Computed values

Ni4Mn3Cu (Fmm2) by GGA-PBEsol (remark: doubtful) -> formation energy 0.01 eV per atom
Hf3 S1 Te5 (P3m1) by vdW-DF -> volume 32.5 Å³ per atom
Hf1 S5 Se1 Ti2 (P3m1) by r2SCAN+D3(BJ) -> formation energy -1.63 eV per atom
Cd1 Mg2 O4 Zn1 (P4mm) by GGA-PBEsol -> elastic constant C13 119.7 GPa, elastic constant C33 197.8 GPa, elastic constant C44 76.24 GPa, Poisson's ratio (Hill average) 0.307, longitudinal speed of sound in a polycrystal 6.585 km/s, transverse speed of sound in a polycrystal 3.475 km/s
F6 Ir1 Na1 (R3̄) by PBEsol+SOC -> largest spin moment on one atom 0.734 μB, largest orbital moment on one atom, in size 0.289 μB
Pt2Ag3 (R-3m) by PET-OMat-S (machine-learned potential) (remark: without LO-TO splitting) -> highest zone-center phonon frequency 171 cm⁻¹
W8NbMo (P-1) by optB86b-vdW -> volume 16.0 Å³ per atom
Mg6 S8 Sn1 (Fm3̄m) by HSE -> theoretical band gap 2.41 eV